Task: estimate the HSE result for V_O near the a-Al<sub>2</sub>O<sub>3</sub>/a-InGaZn<sub>4</sub>O<sub>7</sub> interface (d = 0.4 Å from interface 2 into a-Al<sub>2</sub>O<sub>3</sub>, first shell 2 Al / 1 In) (remark: one site in one model; a metastable level; this method missed its lab check; includes rebonding).
Answer: E − E<sub>V</sub> of amorphous InGaZn<sub>4</sub>O<sub>7</sub> for the vertical +1 → 0 transition 3.12 eV, energy gained by relaxing the defect in charge state 0 from the geometry of charge state +1 0.91 eV, E − E<sub>V</sub> of amorphous InGaZn<sub>4</sub>O<sub>7</sub> for the vertical 0 → +1 transition 0.74 eV, energy gained by relaxing the defect in charge state +1 from the geometry of charge state 0 1.48 eV and configuration-coordinate difference ΔQ between the +1 and 0 charge states 6.2 amu^½ Å